First-principles data

compound, space group, system, method, remark, result
"HBr adsorbed on fluorinated bixbyite In2O3(111), with 3.4 bridging F per nm²", -, "coverage 0.56 per nm², intact", r2SCAN+rVV10, "at best metastable, as a reacted form is lower in r2SCAN+rVV10", closest bonding distance of adsorbate Br to surface In 2.97 Å; maximum adsorption-induced Br–H bond length change 0.009 Å
InP(110) (clean surface), -, "F atom (bonded to P of the surface) of reacted XeF2 (split into Xe (with no bond to the surface), F (on P) and F (on In)), coverage 0.68 × 10¹⁴ cm⁻²", HSE06 ΔSCF on r2SCAN+rVV10 geometries, not checked against measurements; other products may be lower, "EB(F 1s) − EB(F 1s, F bonded to Xe in XeF₂ gas) -0.54 eV"
reaction H₂O + SiF(OH)₂(NHSiH₃) → SiH₃(NH₂) + SiF(OH)₃ in aqueous solution, -, "1 M undissociated species in pure water, implicit solvent only", ωB97M-V/SMD//B3LYP-D4, checked against only a few measurements, Gibbs free energy of reaction at 25 °C -35.7 kJ mol⁻¹; ΔrE (electronic) -18.3 kJ mol⁻¹
monoclinic HfO₂, No. 14, "Hᵢ–Nᵢ pair, charge +1, spin 1/2, about C1 symmetry, nucleus: O with 4 Hf at 2.15 to 2.27 Å, 2.58 Å from the atom with the most spin", r2SCAN on HSE06 geometries, this charge is never the stable one; in a test radical the isotropic part was over 25% off the all-electron value, "¹⁷O Fermi contact term -18.3 MHz; axial component of the ¹⁷O hyperfine tensor, (A∥ − A_iso)/2 -7.00 MHz"
rhombohedral YOF, -, Cu_Y, r2SCAN, this charge state isn't settled, "closest copper–oxygen distance, charge state +2 1.79 Å; Δr(Cu) from the lattice site, q = +2 0.75 Å; closest copper–oxygen distance, charge state 0 1.81 Å; Δr(Cu) from the lattice site, q = 0 0.99 Å; closest copper–oxygen distance, charge state -1 1.92 Å; Δr(Cu) from the lattice site, q = -1 0.89 Å"
bare Cu(100), -, "inhibitor layer of aniline (bound by aniline → C6H6N* + ½ H2), 1.01 nm² cell", optB88-vdW//r2SCAN+rVV10, r2SCAN+rVV10 missed its lab check on layers' densities and losses, reaction energy per additional molecule on increasing the coverage from 0 to 1 nm⁻² -0.54 eV; reaction energy per additional molecule on increasing the coverage from 1 to 2 nm⁻² -0.54 eV; reaction energy per additional molecule on increasing the coverage from 2 to 3 nm⁻² -0.69 eV; reaction energy per additional molecule on increasing the coverage from 3 to 3.9 nm⁻² -0.86 eV; reaction energy per additional molecule on increasing the coverage from 3.9 to 4.9 nm⁻² 0.36 eV
"InGaZnO₄ (amorphous, quench rate = 3 K/ps)", -, "O atom (bonded to 2 In and 1 Ga; to 2 In, 1 Ga and 1 Zn without the defect; 3.25 Å from the defect) at interstitial H (charge -1; as a hydroxyl; nearest metals Ga at 2.4 Å, In at 2.7 Å, Ga at 2.7 Å, In at 2.9 Å and Ga at 3.2 Å)", r2SCAN, "not checked against measurements; a learned potential made the glass; it may ionize in a larger cell; metals trap two of the electrons, and in HSE06 such forms are almost never as stable as charge +1; without the cell's charged background, about 0.2 eV higher per unit of positive charge; with the core hole its sign may differ", O 1s BE shift (initial state only) vs. mean O BE of the defect-free film -0.28 eV; initial-state O 1s core-level binding energy shift relative to the same atom in the defect-free structure -0.51 eV
MoOI(ads) → MoI(ads) + O(ads) on the Mo(110) surface, -, -, harmonic transition-state theory on optB88-vdW//rev-vdW-DF2, the same calculation in rev-vdW-DF2 missed its lab check on barriers, lg(k_fwd/s⁻¹) at 200 °C 8.5; lg(k_fwd/s⁻¹) at 300 °C 9.2; lg(k_fwd/s⁻¹) at 400 °C 9.7; log10 of the backward rate constant in site⁻¹ s⁻¹ at 300 °C and unit coverages 7.8
"Si(100)(2×1)-F, one F atop each dimer atom", -, "etch step F2(g) → F (on a further Si) + F (on a further Si and a further Si), with the surface's Si-Si parted (the first reaction of F2 near the Si-Si back bond of (*Si)SiF3; once the site has reacted with 2 F2), A = 1.18 nm² per surface cell", r2SCAN+rVV10, this method missed its lab check on barriers; a lower path may exist; another bond may react more easily; the saddle may be that of another motion, "activation energy from the adsorbed state 0.08 eV; saddle-point energy relative to the separated reactants -0.07 eV; reverse reaction barrier 5.80 eV; Ea,overall (largest rise from any state to a later one) 0.08 eV"
SiO₂(101) surface (α-cristobalite) bearing 4.9 OH/nm² as single silanols, -, "reaction O-Si(nPr)Cl2* + H2O → O-SiCl2(OH)* + C3H8 (co-reactant's ligand exchange; following O-H* + Si(nPr)Cl3 → O-Si(nPr)Cl2* + HCl; the grafted Si is bonded to one O of the surface), lateral cell area of 1.63 nm²", rev-vdW-DF2//r2SCAN+rVV10, not checked against measurements, "binding energy before reaction (negative if bound) -0.70 eV; reaction energy from separated reactants to separated products -0.87 eV; ΔE_rxn from the separated reactants to the separated products, at the most favourable site found -1.08 eV; reaction energy from separated reactants to adsorbed products, before desorption -1.10 eV; energy required to desorb the gaseous product 0.23 eV"
oxygen vacancy with added hydrogen and fluorine near the interface between amorphous SiO₂ and amorphous InGaZnO₄ (model 2), -, "depth in a-InGaZnO₄ = 0.5 Å, relative to interface 1", HISS, one site in one model; shallow levels aren't counted; includes a wider rearrangement of the stack, only stable charge state within the gap of amorphous InGaZnO₄ 2 e
"rearranged form of bare β-Si3N4(0001), after replacing 2.0 N per nm² by 3 Cl each", -, "removal of one surface atom as SiCl4(g), 1.50 nm² cell", RPBE//r2SCAN+rVV10, "not checked against measurements; a rebuilt layer, which a real surface needn't reach; an upper bound", "E_removal (easiest site found, any ligands from the surface) 7.25 eV"
reaction Ru(dmbd)(CO)* → Ru(CO)* + dmbd* on Ru(0001), -, "dmbd: 2,3-dimethylbutadiene", r2SCAN+rVV10//rev-vdW-DF2, "the same calculation in rev-vdW-DF2 missed its lab check; no saddle, as the path falls straight to the products", energy of the highest point on the proposed path relative to the adsorbed reactant 0.67 eV
In_Mo in free-standing monolayer 2H-MoTe₂, -, -, HSE06, -, highest stable charge state 0.00 e; minimum stable defect charge q_min -2 e
YAl₃N₄, No. 8, "Niᵢ, ordered alloy, at the chemical-potential limit that minimizes the defect formation energy, μ_Ni = 0 eV referenced to the element", r2SCAN with HSE06 band edges, a lower state may be missing; not checked against measurements, formation energy in the +2 charge state with the Fermi level at the valence band maximum -1.09 eV; formation energy in the +1 charge state with the Fermi level at the valence band maximum 0.01 eV; formation energy in the 0 charge state with the Fermi level at the valence band maximum 1.91 eV; energy of defect formation with the Fermi level at the gap centre 1.86 eV
"acetone adsorbed on W(110), with half a layer of O in threefold hollows (2×1)", -, "non-dissociative adsorption, θ = 0.88 nm⁻²", r2SCAN+rVV10, not checked against measurements, binding energy to the surface (negative if bound) -1.25 eV
•Si≡Si3 defect near the SiO₂/Si(001) interface in model 3, -, "0.8 Å into the Si from interface 2, total charge 0, reaction: Si• + H2 → Si-H + H", HSE06 + transition-state theory with a kT/h prefactor, one path at one site in one model; this method missed its lab check, log10 of the zero-point-energy-corrected forward reaction frequency in Hz (s⁻¹) at 125 °C 0.4; log10 of the zero-point-energy-corrected forward reaction frequency in Hz (s⁻¹) at 400 °C 5.8
V_O with added S near the a-Al₂O₃/a-In₃GaZn₂O₈ interface, -, "depth in a-In₃GaZn₂O₈ = 0.4 Å, relative to interface 1", TASK, one site in one model; the passivant doesn't stay bonded at the defect; includes a wider rearrangement of the stack; an unsure charge correction; the same calculation in HSE06 missed its lab check, "ε(+4/+2) − E_VBM, a-In₃GaZn₂O₈ 1.00 eV"
gas-phase dissociative ionization e⁻ + ScCl2(OiPr) → ScCl2 + OiPr⁺ (rearranged) + 2 e⁻, -, -, r2SCAN-D4//ωB97X-D3(BJ), not checked against measurements, thermochemical threshold at 0 K 10.76 eV
a-InGaZnO (In:Ga:Zn = 5:1:3), -, "O atom (bonded to 3 In and 1 Zn; 2.46 Å from the defect) at an O vacancy (charge +2; the missing O was bonded to 4 In; nearest metals In at 2.2 Å, In at 2.4 Å, In at 2.4 Å, In at 2.4 Å and Zn at 3.6 Å)", HSE06 on r2SCAN geometries, "such values missed their lab check; a learned potential made the glass; the sign means little, as η is near 1", nuclear quadrupole coupling constant C_Q of ¹⁷O 2.96 MHz
peroxide defect (q = +2) formed by hole self-trapping in amorphous In-Ga oxide with In:Ga = 1:2, -, "within a few Å of an O site at the valence band maximum, originally coordinated to three Ga atoms at 1.84, 1.88 and 1.96 Å, Fermi level at the CBM, referenced to the defect-free film", r2SCAN, "a learned potential made the glass; not checked against measurements, and a related check on crystals missed; one site in one model", "defect formation energy, q = +2 3.61 eV"
a-InGaZnO (In:Ga:Zn = 1:2:1), -, "O atom (neighbours In at 2.06 Å (which has 5 O), In at 2.06 Å (5 O), In at 2.11 Å (5 O)), non-defective cell, melt-quench realization 1, spectrum broadened by 1 eV, photon energies calibrated using the experimental ZnO peak", r2SCAN with a full core hole, not checked against measurements; a learned potential made the glass, "σ_peak (O K-edge absorption, 1st of 4 peaks) 1.27 Mb; absolute height of the 2nd of 4 peaks in the oxygen K-edge absorption spectrum 0.60 Mb; maximum cross-section of the 3rd of 4 peaks in the O K-edge absorption spectrum 0.61 Mb; O K-edge NEXAFS peak height (absolute cross section, 4th of 4 peaks) 0.58 Mb"
"AlN(0001), with OH on three in four of the top Al atoms and H2O on the rest", -, surface N atom (bonded to 4 Al; 2.4 Å below the surface's top heavy atom; one of 12 alike), r2SCAN+rVV10, "the slab has an unscreened polarization field; the surface is metastable, as it has a lower form", min. N-Al bond distance 1.86 Å; maximum bond distance r_max(N–Al) 1.90 Å
"wurtzite Al₀.₆₇Sc₀.₃₃N alloyed with Mg and Ti at 8.33% and 8.33% of the cation sites, respectively", -, "stress-free, Al₂₄Sc₁₆Ti₄Mg₄N₄₈ SQS supercell, one configuration", HSE06 on r2SCAN+rVV10 geometries, this method missed its lab check, theoretical bandgap (counting any defect levels) 3.07 eV